ωB97M-V/SMD//B3LYP-D4 run on the aqueous oxidation of the Ge-Si bond of GeF3-SiH3 (a cluster model of SiGe) by H2O2, 3 further explicit waters, etchant at 1 mol/L, multistep oxidation (remark: this method missed its lab check; the change with temperature is unreliable; ωB97M-V's barriers for Ge and SiGe are far above those from measured etch rates) finished: activation free energy at 80 °C (largest rise from the reactants or any earlier minimum, on or off the pathway) = 71.7 kJ mol⁻¹, log10 of the reaction rate per bond in 1/s from the Eyring equation at 80 °C with 1 M etchant = 2.3